DFT results

crystal, case, method, remark, result
amorphous InGaZnO4 of low density (5.53 g/cm³), "Zn atom (bonded to 4 O; 3.89 Å from the defect) at interstitial H (charge -1; as H on metal; nearest metals Zn at 1.6 Å, Zn at 1.7 Å, In at 3.2 Å, In at 3.4 Å and Zn at 3.4 Å)", r²SCAN, "not checked against measurements; a learned potential made the glass; usually not the lowest form at this charge; without the cell's charged background, about 0.2 eV higher per unit of positive charge; with the core hole its sign may differ", initial-state Zn 1s core-level shift (CLS) from the mean Zn binding energy in the defect-free film 0.11 eV; initial-state Zn 1s core-level binding energy shift relative to the same atom in the defect-free structure 0.04 eV
4H-SiC, "interstitial O next to a B substitutional on C, 4H polytype, charge +1, Cs symmetry, local vibrational mode: the highest of 4, mainly a stretch of O-B", RPBE at r2SCAN's lattice, -, harmonic wavenumber ν̃ 1200 cm^-1